crystal & method & remark & harmonic ΔG_ads at 200 °C, 10 Pa [eV] & harmonic ΔG_ads at 300 °C, 10 Pa [eV] & harmonic ΔG_ads at 400 °C, 10 Pa [eV] \\
\hline
BH₂OC(CH₃)(CHC(CH₃)(O)) surface species on Mo(110) & rev-vdW-DF2 & this method missed its lab check on binding energies & -1.99 & -1.66 & -1.34 \\